{"compound": "AgAuZn2", "space_group": "P4/mmm", "method": "r2SCAN", "field gradient Vzz (Ag) [×10²¹ V/m²]": 1.66, "field gradient's asymmetry (Ag)": 0.00, "field gradient Vzz (Zn) [×10²¹ V/m²]": -0.91, "field gradient's asymmetry (Zn)": 0.84, "quadrupole coupling size (Zn) [MHz]": 2.68, "highest NQR line (Zn) [MHz]": 0.728}
{"compound": "orthorhombic C2H5N3O4S2", "space_group": "P2_12_12_1", "method": "r2SCAN+rVV10", "electron mass (along b) [m_e]": 3.2, "electron mass (along a) [m_e]": 24, "electron mass (along c) [m_e]": 31}
{"compound": "CuAu2F8", "space_group": "P-1", "method": "r2SCAN+rVV10", "formation energy [eV/atom]": -1.37}
{"compound": "CaIrAuGa2", "space_group": "P4/nmm", "method": "r2SCAN", "interband ε2 (0.5 eV)": 79, "interband ε2 (0.75 eV)": 78, "interband ε2 (1 eV)": 41, "interband ε2 (1.25 eV)": 32, "interband ε2 (1.5 eV)": 19, "interband ε2 (2 eV)": 16}